With optB88-vdW, we obtain for WC-type NbN(112̄0) (7.3 Å thick) a calculated band gap E_g of 0.00 eV. In the lab, bulk NbN (phase not stated) shows a band gap of 0 eV (a metal, no gap).
With HSE06, we obtain for CdMgSTe(112̄0) (R3m) (4.3 Å thick) an E_vac − E_CBM of 3.11 eV.
With RPBE, we obtain for the (11-20) surface of GaAlSb2 (P3m1) (11.0 Å film) an E_vac − E_CBM of 3.79 eV.
Calculations on Cd₄SeTe₃(010) (Cm) (9.2 Å thick) with PBE yield an E_vac − E_CBM of 4.01 eV.